Simulation summary

## alpha-NaFeO2-type SrHfN₂
DFT-LDA results
formation energy: -1.72 eV per atom

## C3 In3 Sc1 (P6̄m2)
r2SCAN meta-GGA results
formation energy: 0.85 eV per atom